Within DFT-PBEsol, Sn2GeSiO8 in #12 (remark: without LO-TO splitting) is found to have a highest phonon wavenumber at q = 0 (without LO–TO splitting) of 800 cm^-1.